DFT results

Task: estimate the LDA result for Sn_Sb (site 2 of 3) in a sheet of BiSb3S3Te3 (1 out of 6).
Answer: computed gap between filled and empty levels 0.000 eV

Q: What does PBE give for layered perovskite K2NiF4 (remark: doubtful)?
A: The computed gap between filled and empty levels is 1.693 eV.

Task: estimate the PBEsol result for orthorhombic ordered In0.375Ga0.625As (Amm2).
Answer: computed gap between filled and empty levels 0.098 eV

Task: estimate the r²SCAN result for neutral V_Sb (next to 2 Ga and 2 In) in orthorhombic ordered Ga0.25In0.75Sb (Amm2) (supercell size: 32 atoms).
Answer: computed gap between filled and empty levels 0.000 eV

Task: estimate the PBE result for neutral B_i in cubic CaB6 (Pm-3m) (supercell size: 56 atoms).
Answer: computed gap between filled and empty levels 0.000 eV

Task: estimate the r²SCAN result for N_O (next to 2 Mg and 2 Zn) in orthorhombic ordered Mg0.25Zn0.75O (Pmm2) (25% N substitution).
Answer: computed gap between filled and empty levels 0.000 eV

Task: estimate the LDA result for a neutral Cu interstitial in trigonal Te (P3121) (27-atom cell).
Answer: computed gap between filled and empty levels 0.000 eV

Q: What does HSE06@PBE give for C_N (site 3 of 8) in monoclinic SnGeSi4N8 (Pm) (1 out of 16)?
A: The computed gap between filled and empty levels is 2.119 eV, the net spin moment of the cell is 1 μB and the largest spin moment on one atom is 0.230 μB.